r2SCAN meta-GGA gives InMg5Y6 (Cmmm) an yttrium 4d occupation number per atom of 2.4, a centre of gravity of the occupied Y 4d states with respect to the Fermi energy of -1.16 eV, an indium 5s occupation number per atom of 1.3, a centre of gravity of the occupied In 5s states with respect to the Fermi energy of -5.67 eV, an indium 5p occupation number per atom of 2.9 and a centre of gravity of the occupied In 5p states with respect to the Fermi energy of -1.75 eV.